Calculated properties

Crystal & Space group & Theory & Remark & Energy of formation [eV/atom] \\
\hline
hexagonal SnInAu & P6$_3$mc, no. 186 & r²SCAN & - & -0.13 \\
SnGe8Si3 & Pmm2 & r2SCAN+SOC & doubtful: it includes the strain energy of another functional's geometry & 0.04 \\
Hg4Zn3Se2Te5 & R3m & optB88-vdW & doubtful: it includes the strain energy of another functional's geometry & -0.23 \\
tetragonal In$_2$LiNaSe$_4$ & I-4, no. 82 & PET-OMAD-S+D3(BJ) (machine-learned potential) & - & -0.74 \\
orthorhombic Ac$_2$Ba$_2$O$_4$IBr & Amm2, no. 38 & PBEsol & - & -2.91 \\
orthorhombic RuW$_4$Ta$_3$ & Pmm2, no. 25 & OFR2 & - & 0.08 \\
hexagonal Ti$_4$C$_2$SnP & P-6m2, no. 187 & PBEsol & - & -0.98 \\
trigonal GaIn$_5$Sb$_6$ & P3m1, no. 156 & LDA & doubtful: it includes the strain energy of another functional's geometry & -0.08 \\
orthorhombic AgRb$_2$Sb & Cmcm, no. 63 & rev-vdW-DF2 & - & -0.40 \\
tetragonal ZnMgSrSi$_2$ & I-4m2, no. 119 & r²SCAN & - & -0.36 \\
monoclinic As$_3$PTe$_6$ & Pm, no. 6 & r2SCAN+D3(BJ) & - & 0.06 \\
tetragonal Zn$_5$YSb & P4/mmm, no. 123 & SevenNet-0 (machine-learned potential) & - & -0.10 \\